DFT results

1. BiPd14Zr (space group P4/mmm), neutral palladium vacancy (site 2 of 5), supercell size: 32 atoms: PBEsol density of states within about 0.4 eV of the Fermi level 0.995 states/eV per atom
2. beta-molybdenum digermanide (space group I4/mmm), antimony-for-germanium substitution, 1 of 18 replaced: HSE06 density of states within about 0.4 eV of the Fermi level 0.156 states/eV per atom
3. h-Al2Ti, ruthenium-for-titanium substitution, 1 of 12 replaced: r2SCAN density of states within about 0.4 eV of the Fermi level 0.468 states/eV per atom
4. WScF6 (space group Fm-3m), tantalum-for-tungsten substitution, 1 of 4 replaced: SCAN (remark: doubtful: a missing or small moment may come from starting with too little spin, or none) density of states within about 0.4 eV of the Fermi level 0.917 states/eV per atom
5. GaCoGe (space group Pnma), arsenic-for-germanium substitution, x_As = 25%: r2SCAN density of states within about 0.4 eV of the Fermi level 0.553 states/eV per atom
6. A15 niobium-tin, germanium-for-niobium substitution, 1 of 24 replaced: r2SCAN density of states within about 0.4 eV of the Fermi level 0.874 states/eV per atom
7. Ag2Pd5 (space group C2/c): HSEsol density of states within about 0.4 eV of the Fermi level 0.818 states/eV per atom
8. IrTa (space group Pmma), copper-for-tantalum substitution (site 2 of 2), 1 of 12 replaced: HSE06 (remark: doubtful: this method may have relaxed the cell to another structure than the given one) density of states within about 0.4 eV of the Fermi level 0.412 states/eV per atom
9. GaZn2CuSe4 (space group R3m), neutral zinc-on-copper antisite, supercell size: 32 atoms: PBEsol density of states within about 0.4 eV of the Fermi level 0.206 states/eV per atom
10. MoWTi2C3 (space group P1): r2SCAN density of states within about 0.4 eV of the Fermi level 0.348 states/eV per atom
11. Pt9Mn2Hf (space group P4/mmm), silver-for-platinum substitution (site 4 of 4), x_Ag = 5.56%: r2SCAN density of states within about 0.4 eV of the Fermi level 0.599 states/eV per atom, spin polarisation near the Fermi level 19.10 %, net spin moment of the cell 18.56 μB, largest spin moment on one atom 4.207 μB
12. W3NbSi8 (space group P4/mmm), arsenic-for-silicon substitution (site 4 of 4), 1 of 32 replaced: PBEsol density of states within about 0.4 eV of the Fermi level 0.202 states/eV per atom
13. Al6PtSr (space group P4/mmm): PBEsol (remark: doubtful) density of states within about 0.4 eV of the Fermi level 0.278 states/eV per atom
14. Pt5Ni3Si8 (space group Pm), neutral Pt vacancy (site 1 of 5), 32-atom cell: r2SCAN+SOC density of states within about 0.4 eV of the Fermi level 0.246 states/eV per atom
15. SnPt3La (space group P4mm), neutral lanthanum vacancy, supercell size: 30 atoms: r2SCAN+SOC density of states within about 0.4 eV of the Fermi level 0.400 states/eV per atom
16. MoNi2Si3 (space group R3m), W substituting for Mo, 1 in 4: PBEsol density of states within about 0.4 eV of the Fermi level 0.431 states/eV per atom